Simulation summary

NF3 on alpha-cristobalite SiO2(101) bearing 4.9 surface F per nm², associative (non-dissociative) adsorption at 0.61 nm⁻² / r2SCAN+rVV10 / shortest nonbonded N···Si distance between adsorbate N and surface Si 3.35 angstrom / largest change in fluorine-nitrogen bond length on adsorption -0.005 angstrom